Calculated properties

Calculations on TaTiN2 (P4/mmm) ((001) biaxial strain, ε = +1.6%) with LDA (remark: doubtful) yield a strain-induced change in total energy of 12.74 meV/atom.
Calculations on Na3Cl2I (P-3m1) (+2.4% biaxial strain parallel to (0001), zero out-of-plane strain) with PBE yield a strain-induced change in total energy of 3.415 meV/atom and an average in-plane normal stress (+ tensile, − compressive) of 1.043 GPa.
With PET-OMat-S+D3(BJ) (machine-learned potential), we obtain for Al4Te2SeS (P3m1) ((0001) biaxial strain, ε = +0.8%) a strain-induced change in total energy of 1.017 meV/atom and an average in-plane normal stress (+ tensile, − compressive) of 0.756 GPa.
With r2SCAN, we obtain for ScAl3O6 (R3) (+3.6% uniaxial strain along [0001], other dimensions held) a strain-induced change in total energy of 13.83 meV/atom and a uniaxial normal stress (compression negative) of 13.10 GPa.
With PET-OMat-S (machine-learned potential), we obtain for a sheet of InSbTe3 (in-plane εxx = εyy = -0.75%) a strain-induced change in total energy of 0.826 meV/atom and a mean normal membrane stress (tension positive) of -0.551 N/m.
Calculations on 6H-silicon carbide (ε = +1% along [11-20], all other strain components zero) with PET-MAD-S 1.6 (machine-learned potential) yield a strain-induced change in total energy of 1.457 meV/atom and a uniaxial normal stress (compression negative) of 4.458 GPa.
Calculations on ordered AlSb0.25As0.75 (P-43m) ((001) biaxial strain, ε = +0.75%) with PBE yield a strain-induced change in total energy of 0.809 meV/atom and an average in-plane normal stress (+ tensile, − compressive) of 0.709 GPa.
With PBEsol, we obtain for InAl3AsBi3 (Cm) ((001) biaxial strain, ε = -1.2%) a strain-induced change in total energy of 2.137 meV/atom and an average in-plane normal stress (+ tensile, − compressive) of -0.929 GPa.